Computed values

F replacing O adjacent to Y replacing Hf in o-HfO2 (space group Pca2_1, no. 29) (charge -1, spin 1/2, on the O site with 3 Hf at a mean 2.10 Å, about C1 symmetry, nucleus: Hf with 7 O at 2.06 to 2.22 Å, 3.38 Å from the atom with the most spin) was studied in HSE06 (remark: this charge is never the stable one; the electron may be partly the host's own), where its N↑ − N↓ in the atom's Voronoi cell equals 0.019 electrons, its PAW-sphere s spin population of the atom equals 0.001 electrons, its PAW-sphere p spin population of the atom equals 0.001 electrons and its integrated d spin density inside the atomic PAW sphere equals 0.018 electrons.
Cl replacing C adjacent to vanadium replacing Si in 4H-SiC (4H polytype, charge +1, spin 3/2, on the quasi-cubic site of C and the quasi-cubic site of Si, about Cs symmetry, nucleus: Si with 4 C at 1.88 to 1.90 Å, 5.62 Å from the atom with the most spin) was studied in r²SCAN on HSE06 geometries, where its N↑ − N↓ in the atom's Voronoi cell equals 0.020 electrons.